Crystal & Case & Functional & Remark & Shortest bond length W-W [Å] & Longest bond length W-W [Å] & Shortest bond length W-C (to the adsorbate) [Å] & Longest bond length W-C (to the adsorbate) [Å] & Bond length W-W (to the adsorbate) [Å] \\
\hline
W(110) (clean surface) & surface W atom (bonded to 10 W, and to 2 C and W of the adsorbate; 0.1 Å above the adsorbate-free surface's top heavy atom) beside intact adsorbed W(CO)6, surface coverage 0.88 nm⁻² & r²SCAN+rVV10 & partly dissociated, with a bond stretched by over 18%; at best metastable, as a reacted form is lower & 2.68 & 3.34 & 2.24 & 2.26 & 2.71 \\